Simulation summary

Compound & Case & Functional & Surface energy [J/m²] \\
\hline
chalcopyrite BeSiAs$_{2}$(110) & 15.1 Å thick film & PBEsol & 1.00 \\